## low-density amorphous InGaZnO4 (5.53 g/cm³), O atom (bonded to 3 In and 1 Zn; 3.40 Å from the defect) at an O vacancy (charge 0; the missing O was bonded to 3 In and 1 Ga; nearest metals In at 1.7 Å, Ga at 1.8 Å, In at 2.4 Å, In at 2.6 Å and Zn at 3.3 Å)
r²SCAN results
remark: such values missed their lab check; a learned potential made the glass
oxygen-17 quadrupolar coupling C_Q: -1.47 MHz
electric field gradient asymmetry parameter: 0.70

## a-InGaZnO (In:Ga:Zn = 1:1:4), O atom (bonded to 4 Zn at 1.92 to 2.03 Å), quenched sample no. 1, free of defects
LAK on r2SCAN geometries results
remark: such values missed their lab check; a learned potential made the glass
oxygen-17 quadrupolar coupling C_Q: -2.08 MHz

## a-In-Zn-O (cation ratio In:Zn = 2:1), O atom (bonded to 3 In and 1 Zn; 2.47 Å from the defect) at interstitial H (charge -1; as H on metal; nearest metals Zn at 1.7 Å, In at 2.0 Å, Zn at 2.7 Å, In at 2.8 Å and In at 3.2 Å)
r²SCAN results
remark: such values missed their lab check; a learned potential made the glass; usually not the lowest form at this charge
oxygen-17 quadrupolar coupling C_Q: 2.82 MHz
electric field gradient asymmetry parameter: 0.73

## a-InGaZnO (In:Ga:Zn = 4:1:1), O atom (bonded to 4 In; 3.40 Å from the defect) at an O vacancy (charge 0; the missing O was bonded to 4 In; nearest metals In at 1.6 Å, In at 2.0 Å, In at 2.2 Å, In at 2.6 Å and Ga at 3.7 Å)
r²SCAN results
remark: such values missed their lab check; a learned potential made the glass; it may ionize in a larger cell
oxygen-17 quadrupolar coupling C_Q: -2.71 MHz
electric field gradient asymmetry parameter: 0.84

## a-Ga-Zn-O (cation ratio Ga:Zn = 2:1), O atom (of a hydroxyl; neighbours Ga at 1.91 Å (which has 4 O), Ga at 2.02 Å (4 O); H at 0.975 Å; 0.97 Å from the defect) at an O vacancy holding two H (charge +2; as one H on metal and a hydroxyl; the missing O was bonded to 3 Ga; nearest metals Ga at 1.6 Å, Ga at 2.0 Å, Ga at 2.7 Å, Ga at 3.4 Å and Ga at 3.4 Å)
LAK on r2SCAN geometries results
remark: such values missed their lab check; a learned potential made the glass; includes a lasting rearrangement of the glass
oxygen-17 quadrupolar coupling C_Q: -6.50 MHz
electric field gradient asymmetry parameter: 0.56

## amorphous In-Ga-Zn oxide (In:Ga:Zn = 1:2:1), O atom (bonded to 1 In and 2 Ga; 3.52 Å from the defect) at an O vacancy holding one H (charge +1; as H on metal; the missing O was bonded to 1 In and 2 Ga; nearest metals Ga at 1.9 Å, In at 2.0 Å, Ga at 2.9 Å, In at 3.1 Å and Zn at 3.3 Å)
r²SCAN results
remark: such values missed their lab check; a learned potential made the glass; includes a lasting rearrangement of the glass
oxygen-17 quadrupolar coupling C_Q: 3.51 MHz
electric field gradient asymmetry parameter: 0.39

## a-InGaZnO (In:Ga:Zn = 1:3:2), O atom (bonded to 2 Ga and 1 Zn at 1.81 to 2.02 Å), quenched sample no. 7, free of defects
HSE06 on r2SCAN geometries results
remark: such values missed their lab check; a learned potential made the glass
oxygen-17 quadrupolar coupling C_Q: 3.85 MHz

## amorphous In-Ga-Zn oxide (In:Ga:Zn = 5:1:6), O atom (bonded to 2 In and 2 Zn; 3.36 Å from the defect) at an O vacancy (charge +2; the missing O was bonded to 1 In and 3 Zn; nearest metals Zn at 1.8 Å, Zn at 2.4 Å, Zn at 2.5 Å, Zn at 2.9 Å and In at 3.2 Å)
LAK on r2SCAN geometries results
remark: such values missed their lab check; a learned potential made the glass
oxygen-17 quadrupolar coupling C_Q: 1.80 MHz

## a-InGaZnO (In:Ga:Zn = 2:1:3), O atom (bonded to 2 In, 1 Ga and 1 Zn; 2.77 Å from the defect) at an O vacancy holding one H (charge +1; as H on metal; the missing O was bonded to 1 In, 1 Ga and 2 Zn; nearest metals Ga at 1.8 Å, Zn at 2.0 Å, Zn at 2.4 Å, In at 2.6 Å and Zn at 3.5 Å)
r²SCAN results
remark: such values missed their lab check; a learned potential made the glass
oxygen-17 quadrupolar coupling C_Q: 2.61 MHz
electric field gradient asymmetry parameter: 0.23

## a-In-Zn-O (cation ratio In:Zn = 1:1), O atom (bonded to 2 In and 2 Zn at 1.97 to 2.22 Å), quenched sample no. 2, free of defects
r²SCAN results
remark: such values missed their lab check; a learned potential made the glass
oxygen-17 quadrupolar coupling C_Q: -1.60 MHz
electric field gradient asymmetry parameter: 0.81

## a-InGaZnO (In:Ga:Zn = 2:3:1), O atom (bonded to 2 Ga and 1 Zn; 2.38 Å from the defect) at an O vacancy holding two H (charge +2; as one H on metal and a hydroxyl; the missing O was bonded to 1 In and 2 Ga; nearest metals Ga at 2.0 Å, In at 2.0 Å, Ga at 2.5 Å, Zn at 3.5 Å and Ga at 3.5 Å)
r²SCAN results
remark: such values missed their lab check; a learned potential made the glass
oxygen-17 quadrupolar coupling C_Q: 5.37 MHz
electric field gradient asymmetry parameter: 0.55

## amorphous In-Ga oxide (In:Ga = 2:1), O atom (bonded to 4 In; 2.98 Å from the defect) at interstitial H (charge -1; as H on metal; nearest metals In at 1.9 Å, In at 2.0 Å, In at 2.4 Å, Ga at 2.7 Å and Ga at 3.2 Å)
r²SCAN results
remark: such values missed their lab check; a learned potential made the glass; usually not the lowest form at this charge
oxygen-17 quadrupolar coupling C_Q: 2.95 MHz
electric field gradient asymmetry parameter: 0.44

## a-InGaZnO (In:Ga:Zn = 1:3:6), O atom (neighbours Ga at 1.93 Å (which has 4 O), Zn at 2.00 Å (4 O), Zn at 2.00 Å (4 O), In at 2.51 Å (5 O); 2.87 Å from the defect) at an O vacancy (charge +2; the missing O was bonded to 1 In and 2 Zn; nearest metals In at 2.3 Å, Zn at 2.6 Å, Zn at 2.9 Å, Zn at 2.9 Å and Zn at 3.1 Å)
LAK on r2SCAN geometries results
remark: such values missed their lab check; a learned potential made the glass; the sign means little, as η is near 1
oxygen-17 quadrupolar coupling C_Q: -2.26 MHz
electric field gradient asymmetry parameter: 0.94

## amorphous In-Ga-Zn oxide (In:Ga:Zn = 2:1:1), O atom (bonded to 2 In and 2 Zn; to 1 In and 3 Zn without the defect; 3.00 Å from the defect) at interstitial H (charge -1; as H on metal; nearest metals Zn at 1.6 Å, Zn at 1.7 Å, In at 2.6 Å, Ga at 2.9 Å and Zn at 3.2 Å)
LAK on r2SCAN geometries results
remark: such values missed their lab check; a learned potential made the glass; usually not the lowest form at this charge; includes a lasting rearrangement of the glass; the sign means little, as η is near 1
oxygen-17 quadrupolar coupling C_Q: -1.84 MHz

## a-Ga-Zn-O (cation ratio Ga:Zn = 1:5), O atom (bonded to 1 Ga and 3 Zn at 1.90 to 2.16 Å), quenched sample no. 2, free of defects
LAK on r2SCAN geometries results
remark: such values missed their lab check; a learned potential made the glass
oxygen-17 quadrupolar coupling C_Q: -2.76 MHz

## amorphous Ga2O3, O atom (bonded to 3 Ga; 3.52 Å from the defect) at interstitial H (charge -1; as a hydroxyl; nearest metals Ga at 2.3 Å, Ga at 2.5 Å, Ga at 2.6 Å, Ga at 2.9 Å and Ga at 3.2 Å)
r²SCAN results
remark: such values missed their lab check; a learned potential made the glass; metals trap two of the electrons, and in HSE06 such forms are almost never as stable as charge +1; includes a lasting rearrangement of the glass
oxygen-17 quadrupolar coupling C_Q: 5.58 MHz
electric field gradient asymmetry parameter: 0.57

## a-Ga-Zn-O (cation ratio Ga:Zn = 5:1), O atom (neighbours Ga at 1.90 Å (which has 4 O), Ga at 1.90 Å (5 O), Ga at 2.12 Å (5 O), Zn at 2.14 Å (4 O); 3.09 Å from the defect) at an O vacancy (charge +2; the missing O was bonded to 3 Ga and 1 Zn; nearest metals Ga at 2.1 Å, Ga at 2.3 Å, Ga at 2.8 Å, Zn at 2.9 Å and Ga at 3.1 Å)
HSE06 on r2SCAN geometries results
remark: such values missed their lab check; a learned potential made the glass; includes a lasting rearrangement of the glass
oxygen-17 quadrupolar coupling C_Q: 3.72 MHz
electric field gradient asymmetry parameter: 0.54

## a-InGaZnO (In:Ga:Zn = 5:1:3), O atom (bonded to 2 In and 2 Zn at 2.03 to 2.37 Å), quenched sample no. 1, free of defects
r²SCAN results
remark: such values missed their lab check; a learned potential made the glass; the sign means little, as η is near 1
oxygen-17 quadrupolar coupling C_Q: -2.82 MHz
electric field gradient asymmetry parameter: 0.99

## a-InGaZnO (In:Ga:Zn = 10:1:1), O atom (bonded to 4 In at 2.16 to 2.23 Å) (the higher in coupling of 2 such), quenched sample no. 2, free of defects
LAK on r2SCAN geometries results
remark: such values missed their lab check; a learned potential made the glass
oxygen-17 quadrupolar coupling C_Q: 1.47 MHz

## a-InGaZnO (In:Ga:Zn = 4:2:3), O atom (bonded to 2 In and 1 Ga; 2.60 Å from the defect) at interstitial H (charge +1; as a hydroxyl; nearest metals Zn at 2.4 Å, In at 2.4 Å, In at 2.7 Å, In at 2.8 Å and In at 3.0 Å)
r²SCAN results
remark: such values missed their lab check; a learned potential made the glass
oxygen-17 quadrupolar coupling C_Q: 3.97 MHz
electric field gradient asymmetry parameter: 0.22

## a-In-Ga-O (cation ratio In:Ga = 1:1), O atom (bonded to 2 In and 1 Ga at 1.92 to 2.24 Å), quenched sample no. 1, free of defects
r²SCAN results
remark: such values missed their lab check; a learned potential made the glass
oxygen-17 quadrupolar coupling C_Q: 3.76 MHz
electric field gradient asymmetry parameter: 0.26

## amorphous In-Ga-Zn oxide (In:Ga:Zn = 2:1:2), O atom (bonded to 1 In, 2 Ga and 1 Zn; 3.40 Å from the defect) at an O vacancy holding one H (charge +1; as H on metal; the missing O was bonded to 2 In, 1 Ga and 1 Zn; nearest metals Zn at 1.9 Å, In at 2.2 Å, Ga at 2.4 Å, In at 2.6 Å and Zn at 3.1 Å)
LAK on r2SCAN geometries results
remark: such values missed their lab check; a learned potential made the glass
oxygen-17 quadrupolar coupling C_Q: -3.20 MHz